Calculations on Al5GaNi6 (Cmmm, orthorhombic) with r2SCAN yield a free-carrier plasma frequency of 6.70 eV, a root-mean-square Fermi velocity of 7.16 ×10⁵ m/s, a resistivity–mean free path product (ρλ) of 8.09 ×10⁻¹⁶ Ω m², a minimum plasma frequency of 6.62 eV, a largest intraband plasma frequency of 6.83 eV and an electrical resistivity times electron mean free path (ρ·λ) for transport along the best axis of 7.93 ×10⁻¹⁶ Ω m².

Calculations on F13H4NSb4 (I-4, tetragonal) with r2SCAN yield an average QTAIM charge of N of -1.12 e, an average QTAIM charge of H of 0.51 e, an average QTAIM charge of Sb of 2.25 e and an average QTAIM charge of F of -0.76 e.

Calculations on BBaF6In (P1, triclinic) with r2SCAN yield an EFG Vzz (Ba) of 10.8 ×10²¹ V/m², an asymmetry parameter of the electric field gradient at Ba of 0.37, a magnitude of e²qQ/h at the Ba site of 61.8 MHz, a maximum barium nuclear quadrupole resonance (NQR) frequency of 31.6 MHz, an EFG Vzz (In) of -14.5 ×10²¹ V/m² and an asymmetry parameter of the electric field gradient at In of 0.78.

With r2SCAN+rVV10, we obtain for CsAs2Se3 (Pnma) an average QTAIM charge of Cs of 0.81 e, an average QTAIM charge of As of 0.43 e and an average QTAIM charge of Se of -0.56 e.

With r2SCAN, we obtain for BaPd5P3 (Cmcm) an E_f of -0.74 eV/atom.

Calculations on Y4ScPd5 (P4/mmm) with r2SCAN yield a volume of 20.7 Å3/atom.

With r2SCAN, we obtain for CuGePt2 (Fmmm, orthorhombic) a distance between the nearest copper and germanium atoms of 2.52 Å and a distance between the nearest platinum and germanium atoms of 2.54 Å.

With r2SCAN+rVV10, we obtain for AuBa2Sb2 (C2/m, monoclinic) a Bader volume averaged over Ba sites of 29.2 Å³, a Bader volume averaged over Au sites of 30.8 Å³ and a Bader volume averaged over Sb sites of 40.9 Å³.

With r2SCAN, we obtain for Ag4NiY5 (P4/mmm, tetragonal) an absorptive part of the interband relative permittivity at 0.5 eV of 58, an absorptive part of the interband relative permittivity at 0.75 eV of 40, an absorptive part of the interband relative permittivity at 1 eV of 21, an absorptive part of the interband relative permittivity at 1.25 eV of 11, an absorptive part of the interband relative permittivity at 1.5 eV of 6.5 and an absorptive part of the interband relative permittivity at 2 eV of 6.9.

With r2SCAN, we obtain for FrH3O6Se2 (P1, triclinic) a Bader volume averaged over Fr sites of 40.3 Å³, a Bader volume averaged over H sites of 1.4 Å³, a Bader volume averaged over Se sites of 15.9 Å³ and a Bader volume averaged over O sites of 17.1 Å³.

Calculations on Cl4ORbTa (C2, monoclinic) with r2SCAN+rVV10 shifted to the HSE06 gap yield a lowest photon energy with direct absorption coefficient α_dir ≥ 1 μm⁻¹ of 4.38 eV, a computed excess of the optical onset over the energy gap of 0.15 eV, a lowest photon energy with direct absorption coefficient α_dir ≥ 10 μm⁻¹ of 4.51 eV, a direct absorption coefficient at 589 nm of 0.00 per μm and an ideal solar cell efficiency for a 0.5 μm thick absorber with direct absorption only of 0.0 %.

Calculations on Sc4Se2Te (Cmcm, orthorhombic) with r2SCAN yield a volume-normalized absorption cross section of a small nanosphere in water (400–700 nm) of 30 μm²/μm³ and a volume-normalized absorption cross section of a small nanosphere in water (700–1350 nm) of 7.5 μm²/μm³.

With r2SCAN, we obtain for La8Ir4Au (R-3m) a bulk elastic modulus of 34 GPa.

With r2SCAN, we obtain for Y6RuAg5 (Cmmm) a 4d-projected local density of states at the Fermi level per eV per yttrium atom of 0.89, a 4d-projected local density of states at the Fermi level per eV per ruthenium atom of 0.53 and a 4d-projected local density of states at the Fermi level per eV per silver atom of 0.077.

With r2SCAN, we obtain for MnAu4Al (C2/m) a modulus of rigidity of 31.1 GPa, a Young's modulus (Y) of 86.7 GPa, a Poisson ratio (ν) of 0.40, a mass density of 14.5 g/cm^3, a B of 137 GPa and a universal anisotropy index A^U of 4.9.

Calculations on CY3Zn (Pnma, orthorhombic) with r2SCAN yield a CIELAB lightness L* of 74, a CIE a* of -2, a b* coordinate in CIELAB colour space of 3 and a C* of 3.